First-principles data

## ordered In0.5Al0.5P0.5Sb0.5 (space group Pmm2)
PBE results
min. optical phonon freq. at Γ (imag. as negative): 64.47 cm^-1

## ordered SnGe0.5Si1.5N4 (space group Pm)
HSE06@PBE results
calculated E_g^dir: 3.186 eV